First-principles data

We ran r2SCAN+rVV10 on the reaction O-H* + MoOF4 → O-MoOF3* + HF on W native oxide, modeled as a-WO3 with 4.1 OH/nm² (cell footprint 1.46 nm²) (remark: an unconfirmed saddle; one patch of a glass that a learned potential made) and found that its H-F distance at the transition state (a bond that the reaction forms) is 1.16 Å, its Mo-O distance at the transition state (a bond that the reaction forms) is 1.98 Å, its O-H distance at the transition state (a bond that the reaction breaks) is 1.17 Å, its Mo-F distance at the transition state (a bond that the reaction breaks) is 2.14 Å and its lower bound on the transition state's imaginary frequency is 134 cm-1.
When the reaction O-H* + MoF6 → O-MoF5* + HF (first ligand exchange) on hydroxylated monoclinic HfO2(-111) with 2.3 terminal and 2.3 bridging OH/nm² (cell cross-section 1.31 nm² parallel to the surface) is calculated with r2SCAN+rVV10 (remark: other bonds change too), the H-F distance at the transition state (a bond that the reaction forms) is 1.29 Å, the Mo-O distance at the transition state (a bond that the reaction forms) is 2.04 Å, the O-H distance at the transition state (a bond that the reaction breaks) is 1.10 Å, the Mo-F distance at the transition state (a bond that the reaction breaks) is 2.97 Å and the lower bound on the transition state's imaginary frequency is 238 cm-1.
We ran r2SCAN+rVV10 on the reaction F* + aniline → NHPh* + HF on amorphous Al2O3 with 7.2 × 10¹⁴ F atoms/cm² (cell footprint 1.11 nm²) (remark: one patch of a glass that a learned potential made; the slab has a lower form) and found that its H-F distance at the transition state (a bond that the reaction forms) is 1.01 Å, its N-Al distance at the transition state (a bond that the reaction forms) is 1.87 Å, its H-N distance at the transition state (a bond that the reaction breaks) is 1.56 Å, its F-Al distance at the transition state (a bond that the reaction breaks) is 2.31 Å, its lower bound on the transition state's imaginary frequency is 77 cm-1 and its zero-point correction to the transition-state energy (relative to the separated reactants) is -0.03 eV.
When the reaction F* + H* → HF (ligand's removal by adsorbed hydrogen; following HF → F* + H*) on unpassivated Rh(111) surface (cell cross-section 0.99 nm² parallel to the surface) is calculated with r2SCAN+rVV10 (remark: r2SCAN+rVV10's magnetism here may be an artefact), the H-F distance at the transition state (a bond that the reaction forms) is 1.40 Å, the H-Rh distance at the transition state (a bond that the reaction breaks, shortest of 3) is 1.70 Å, the H-Rh distance at the transition state (a bond that the reaction breaks, longest of 3) is 2.81 Å, the F-Rh distance at the transition state (a bond that the reaction breaks, shortest of 3) is 3.54 Å, the F-Rh distance at the transition state (a bond that the reaction breaks, longest of 3) is 5.39 Å and the lower bound on the transition state's imaginary frequency is 659 cm-1.
We ran r2SCAN+rVV10 on the reaction Si-H* + WF6 → Si-WF5* + HF (ligand exchange on a hydrogen-ended surface) on H/Si0.5Ge0.5(100)-(2×1) with 1 H on every dimer atom (cell cross-section 1.22 nm² parallel to the surface) (remark: one random arrangement of the alloy) and found that its H-F distance at the transition state (a bond that the reaction forms) is 1.18 Å, its W-Si distance at the transition state (a bond that the reaction forms) is 2.91 Å, its Si-H distance at the transition state (a bond that the reaction breaks) is 1.77 Å, its W-F distance at the transition state (a bond that the reaction breaks) is 2.12 Å and its lower bound on the transition state's imaginary frequency is 820 cm-1.